PET-OMat-S (machine-learned potential) predicts that rhombohedral MgZn₄S₂Se₃ [R3m] has a C44 of 21.27 GPa, a Poisson's ratio ν_H in the Hill approximation of 0.304, a polycrystalline longitudinal sound velocity of 4.643 km s⁻¹, a polycrystalline transverse sound velocity of 2.462 km s⁻¹ and a Debye temperature (elastic) of 288.8 K.
r2SCAN meta-GGA gives rhombohedral Li₂SiSeO₆ [R3] (with the lattice vectors of Li₂SiTeO₆) an effective mass of electrons of 0.75 m₀.